First-principles data

With r2SCAN+rVV10, we obtain for a shorted FeCAP made of (111)-oriented Pca21 Hf₀.₅Zr₀.₅O₂ and Ru(0001) electrodes (6 cation planes thick, ordered alloy, hcp Ru strained to fit the film, abrupt single-domain model, polarization counted from cubic fluorite, polarized from bottom to top, with one added H atom just above cation plane 1 from the bottom (by its place in the cubic fluorite), one per 45 Å², neutral cell, planes counted from the interface that the polarization points away from) (remark: not checked against measurements) an out-of-plane polar off-centering of cations relative to anions in cation plane 1 of 0.06 angstrom, an out-of-plane polar off-centering of cations relative to anions in cation plane 2 of 0.20 angstrom, an out-of-plane polar off-centering of cations relative to anions in cation plane 3 of 0.19 angstrom, an out-of-plane polar off-centering of cations relative to anions in cation plane 4 of 0.19 angstrom, an out-of-plane polar off-centering of cations relative to anions in cation plane 5 of 0.19 angstrom and an out-of-plane polar off-centering of cations relative to anions in cation plane 6 of 0.25 angstrom. With r2SCAN+rVV10, we obtain for a shorted capacitor of wurtzite Al0.67Sc0.33N (0001) between C-ended TaC(111) electrodes (8 cation planes thick, ordered alloy with zigzag chains of the rarer cation, rock-salt TaC strained to fit the film, abrupt single-domain model, planes counted from the interface that the polarization points away from) (remark: not checked against measurements) an out-of-plane polar off-centering of cations relative to anions in cation plane 1 of 0.40 angstrom, an out-of-plane polar off-centering of cations relative to anions in cation plane 2 of 0.53 angstrom, an out-of-plane polar off-centering of cations relative to anions in cation plane 3 of 0.52 angstrom, an out-of-plane polar off-centering of cations relative to anions in cation plane 4 of 0.51 angstrom, an out-of-plane polar off-centering of cations relative to anions in cation plane 5 of 0.52 angstrom and an out-of-plane polar off-centering of cations relative to anions in cation plane 6 of 0.52 angstrom. With r2SCAN+rVV10, we obtain for a shorted capacitor of tetragonal (P4mm) PbTiO3 (001) between VN(001) electrodes (17 cation planes thick, ending in TiO2, rock-salt VN strained to fit the film, abrupt single-domain model, planes counted from the interface that the polarization points away from) (remark: not checked against measurements; the electrode is strained by up to 5.3%) an out-of-plane polar off-centering of cations relative to anions in cation plane 1 of 0.34 angstrom, an out-of-plane polar off-centering of cations relative to anions in cation plane 2 of 0.35 angstrom, an out-of-plane polar off-centering of cations relative to anions in cation plane 3 of 0.30 angstrom, an out-of-plane polar off-centering of cations relative to anions in cation plane 4 of 0.39 angstrom, an out-of-plane polar off-centering of cations relative to anions in cation plane 5 of 0.30 angstrom and an out-of-plane polar off-centering of cations relative to anions in cation plane 6 of 0.39 angstrom. With r2SCAN+rVV10, we obtain for a shorted FeCAP made of (111)-oriented Pca21 ZrO₂ and Ru(0001) electrodes (4 cation planes thick, hcp Ru strained to fit the film, abrupt single-domain model, polarization counted from cubic fluorite, planes counted from the interface that the polarization points away from) (remark: not checked against measurements) an out-of-plane polar off-centering of cations relative to anions in cation plane 1 of 0.18 angstrom, an out-of-plane polar off-centering of cations relative to anions in cation plane 2 of 0.20 angstrom, an out-of-plane polar off-centering of cations relative to anions in cation plane 3 of 0.19 angstrom and an out-of-plane polar off-centering of cations relative to anions in cation plane 4 of 0.24 angstrom. Calculations on a short-circuited metal-insulator-metal stack (metal: V(001), insulator: wurtzite Al₀.₆₇Sc₀.₃₃N(0001)) (8 cation planes thick, ordered alloy with zigzag chains of the rarer cation, bcc V strained to fit the film, single domain, planes counted from the interface that the polarization points away from) with r2SCAN+rVV10 (remark: not checked against measurements; the electrode is strained by up to 5.4%; an interface reacted) yield an out-of-plane polar off-centering of cations relative to anions in cation plane 1 of 0.99 angstrom, an out-of-plane polar off-centering of cations relative to anions in cation plane 2 of 0.48 angstrom, an out-of-plane polar off-centering of cations relative to anions in cation plane 3 of 0.48 angstrom, an out-of-plane polar off-centering of cations relative to anions in cation plane 4 of 0.48 angstrom, an out-of-plane polar off-centering of cations relative to anions in cation plane 5 of 0.48 angstrom and an out-of-plane polar off-centering of cations relative to anions in cation plane 6 of 0.48 angstrom. With r2SCAN+rVV10, we obtain for a short-circuited Pt(001)/BaTiO₃(001)/Pt(001) capacitor with a tetragonal P4mm film (17 cation planes thick, ending in BaO, at -3% biaxial strain, fcc Pt strained to fit the film, single domain, planes counted from the interface that the polarization points away from) (remark: not checked against measurements; an interface reacted) an out-of-plane polar off-centering of cations relative to anions in cation plane 1 of 0.52 angstrom, an out-of-plane polar off-centering of cations relative to anions in cation plane 2 of 0.26 angstrom, an out-of-plane polar off-centering of cations relative to anions in cation plane 3 of 0.25 angstrom, an out-of-plane polar off-centering of cations relative to anions in cation plane 4 of 0.25 angstrom, an out-of-plane polar off-centering of cations relative to anions in cation plane 5 of 0.26 angstrom and an out-of-plane polar off-centering of cations relative to anions in cation plane 6 of 0.25 angstrom. With r2SCAN+rVV10, we obtain for a (001)-oriented SrRuO₃/P4mm-PbTiO₃/SrRuO₃ heterostructure with SrO-terminated electrodes under short-circuit boundary conditions (17 cation planes thick, ending in TiO2, cubic perovskite SrRuO3 strained to fit the film, abrupt single-domain model, with Sn in place of all the outermost cations at its top interface, polarized toward the top interface, planes counted from the interface that the polarization points away from) (remark: not checked against measurements) an out-of-plane polar off-centering of cations relative to anions in cation plane 1 of 0.15 angstrom, an out-of-plane polar off-centering of cations relative to anions in cation plane 2 of 0.15 angstrom, an out-of-plane polar off-centering of cations relative to anions in cation plane 3 of 0.13 angstrom, an out-of-plane polar off-centering of cations relative to anions in cation plane 4 of 0.15 angstrom, an out-of-plane polar off-centering of cations relative to anions in cation plane 5 of 0.13 angstrom and an out-of-plane polar off-centering of cations relative to anions in cation plane 6 of 0.15 angstrom. Calculations on a shorted MIM structure with ruthenium-terminated RuAl(001) plates and a (001)-oriented P4mm PbTiO₃ insulator (tFE = 17 cation layers, TiO₂-terminated, RuAl (CsCl type) strained to the FE lattice, sharp interfaces, single domain, layer index starting at the interface at the tail of P) with r2SCAN+rVV10 (remark: not checked against measurements; the electrode is strained by up to 8.0%) yield an out-of-plane polar off-centering of cations relative to anions in cation plane 1 of 0.29 angstrom, an out-of-plane polar off-centering of cations relative to anions in cation plane 2 of 0.36 angstrom, an out-of-plane polar off-centering of cations relative to anions in cation plane 3 of 0.29 angstrom, an out-of-plane polar off-centering of cations relative to anions in cation plane 4 of 0.37 angstrom, an out-of-plane polar off-centering of cations relative to anions in cation plane 5 of 0.29 angstrom and an out-of-plane polar off-centering of cations relative to anions in cation plane 6 of 0.37 angstrom. With r2SCAN+rVV10, we obtain for a shorted capacitor of wurtzite GaN (0001) between Co(0001) electrodes (8 cation planes thick, hcp Co strained to fit the film, abrupt single-domain model, planes counted from the interface that the polarization points away from) (remark: not checked against measurements; an electrode reconstructed) an out-of-plane polar off-centering of cations relative to anions in cation plane 1 of 0.66 angstrom, an out-of-plane polar off-centering of cations relative to anions in cation plane 2 of 0.64 angstrom, an out-of-plane polar off-centering of cations relative to anions in cation plane 3 of 0.64 angstrom, an out-of-plane polar off-centering of cations relative to anions in cation plane 4 of 0.65 angstrom, an out-of-plane polar off-centering of cations relative to anions in cation plane 5 of 0.65 angstrom and an out-of-plane polar off-centering of cations relative to anions in cation plane 6 of 0.65 angstrom. With r2SCAN+rVV10, we obtain for the short-circuited MoN(0001)/Pca2_1-HfO₂(111)/MoN(0001) heterostructure with each electrode terminated by its N plane (6 cation layers thick, NiAs-type MoN strained to match the film, single domain with abrupt interfaces, polarization relative to cubic fluorite, layers numbered along the polarization direction) (remark: not checked against measurements; the electrode is strained by up to 5.9%; an electrode reconstructed) an out-of-plane polar off-centering of cations relative to anions in cation plane 1 of 0.07 angstrom, an out-of-plane polar off-centering of cations relative to anions in cation plane 2 of 0.14 angstrom, an out-of-plane polar off-centering of cations relative to anions in cation plane 3 of 0.15 angstrom, an out-of-plane polar off-centering of cations relative to anions in cation plane 4 of 0.15 angstrom, an out-of-plane polar off-centering of cations relative to anions in cation plane 5 of 0.15 angstrom and an out-of-plane polar off-centering of cations relative to anions in cation plane 6 of 0.24 angstrom. Calculations on a shorted FeCAP made of (111)-oriented Pca21 HfO₂ and Ru(0001) electrodes (6 cation planes thick, hcp Ru strained to fit the film, abrupt single-domain model, polarization counted from cubic fluorite, polarized from bottom to top, with one O vacancy in the outermost layer at the bottom interface, one per 45 Å², neutral cell, planes counted from the interface that the polarization points away from) with r2SCAN+rVV10 (remark: not checked against measurements) yield an out-of-plane polar off-centering of cations relative to anions in cation plane 1 of 0.14 angstrom, an out-of-plane polar off-centering of cations relative to anions in cation plane 2 of 0.18 angstrom, an out-of-plane polar off-centering of cations relative to anions in cation plane 3 of 0.18 angstrom, an out-of-plane polar off-centering of cations relative to anions in cation plane 4 of 0.18 angstrom, an out-of-plane polar off-centering of cations relative to anions in cation plane 5 of 0.18 angstrom and an out-of-plane polar off-centering of cations relative to anions in cation plane 6 of 0.23 angstrom. With r2SCAN+rVV10, we obtain for wurtzite Ga₀.₆₇Sc₀.₃₃N(0001) sandwiched between short-circuited Ti(0001) electrodes (8 cation planes thick, ordered alloy with zigzag chains of the rarer cation, hcp Ti strained to fit the film, single domain, planes counted from the interface that the polarization points away from) (remark: not checked against measurements; an electrode reconstructed; an interface reacted) an out-of-plane polar off-centering of cations relative to anions in cation plane 1 of 3.04 angstrom, an out-of-plane polar off-centering of cations relative to anions in cation plane 2 of 0.61 angstrom, an out-of-plane polar off-centering of cations relative to anions in cation plane 3 of 0.60 angstrom, an out-of-plane polar off-centering of cations relative to anions in cation plane 4 of 0.59 angstrom, an out-of-plane polar off-centering of cations relative to anions in cation plane 5 of 0.59 angstrom and an out-of-plane polar off-centering of cations relative to anions in cation plane 6 of 0.61 angstrom. Calculations on a hexagonal wurtzite Al₀.₆₇Sc₀.₃₃N(0001) slab between the Si-terminated (111) surfaces of two CoSi₂ electrodes shorted together (8 cation planes thick, ordered alloy with zigzag chains of the rarer cation, fluorite-type CoSi2 strained to fit the film, abrupt single-domain model, polarized from bottom to top, with one N moved from the film's outermost layer into the electrode at the top interface, one per 83 Å², neutral cell, planes counted from the interface that the polarization points away from) with r2SCAN+rVV10 (remark: not checked against measurements; an electrode reconstructed) yield an out-of-plane polar off-centering of cations relative to anions in cation plane 1 of 0.48 angstrom, an out-of-plane polar off-centering of cations relative to anions in cation plane 2 of 0.52 angstrom, an out-of-plane polar off-centering of cations relative to anions in cation plane 3 of 0.51 angstrom, an out-of-plane polar off-centering of cations relative to anions in cation plane 4 of 0.51 angstrom, an out-of-plane polar off-centering of cations relative to anions in cation plane 5 of 0.51 angstrom and an out-of-plane polar off-centering of cations relative to anions in cation plane 6 of 0.50 angstrom. With r2SCAN+rVV10, we obtain for a w-AlN(0001) capacitor with NbO₂-terminated SrNbO₃(001) electrodes under short-circuit boundary conditions (8 cation planes thick, cubic perovskite SrNbO3 strained to fit the film, abrupt single-domain model, planes counted from the interface that the polarization points away from) (remark: not checked against measurements; the electrode is strained by up to 5.7%; an electrode reconstructed) an out-of-plane polar off-centering of cations relative to anions in cation plane 1 of 0.59 angstrom, an out-of-plane polar off-centering of cations relative to anions in cation plane 2 of 0.57 angstrom, an out-of-plane polar off-centering of cations relative to anions in cation plane 3 of 0.58 angstrom, an out-of-plane polar off-centering of cations relative to anions in cation plane 4 of 0.58 angstrom, an out-of-plane polar off-centering of cations relative to anions in cation plane 5 of 0.58 angstrom and an out-of-plane polar off-centering of cations relative to anions in cation plane 6 of 0.58 angstrom. With r2SCAN+rVV10, we obtain for a shorted capacitor of wurtzite AlN (0001) between N-ended VN(111) electrodes (8 cation planes thick, rock-salt VN strained to fit the film, abrupt single-domain model, planes counted from the interface that the polarization points away from) (remark: not checked against measurements; the electrode is strained by up to 5.6%; an electrode reconstructed) an out-of-plane polar off-centering of cations relative to anions in cation plane 1 of 0.57 angstrom, an out-of-plane polar off-centering of cations relative to anions in cation plane 2 of 0.60 angstrom, an out-of-plane polar off-centering of cations relative to anions in cation plane 3 of 0.59 angstrom, an out-of-plane polar off-centering of cations relative to anions in cation plane 4 of 0.59 angstrom, an out-of-plane polar off-centering of cations relative to anions in cation plane 5 of 0.59 angstrom and an out-of-plane polar off-centering of cations relative to anions in cation plane 6 of 0.60 angstrom. Calculations on the short-circuited Al/o-HfO₂/Al heterostructure (polar Pca2_1 phase, all layers (111)-oriented) (6 cation planes thick, fcc Al strained to fit the film, abrupt single-domain model, polarization counted from cubic fluorite, planes counted from the interface that the polarization points away from) with r2SCAN+rVV10 (remark: not checked against measurements) yield an out-of-plane polar off-centering of cations relative to anions in cation plane 1 of 0.16 angstrom, an out-of-plane polar off-centering of cations relative to anions in cation plane 2 of 0.17 angstrom, an out-of-plane polar off-centering of cations relative to anions in cation plane 3 of 0.17 angstrom, an out-of-plane polar off-centering of cations relative to anions in cation plane 4 of 0.18 angstrom, an out-of-plane polar off-centering of cations relative to anions in cation plane 5 of 0.17 angstrom and an out-of-plane polar off-centering of cations relative to anions in cation plane 6 of 0.20 angstrom.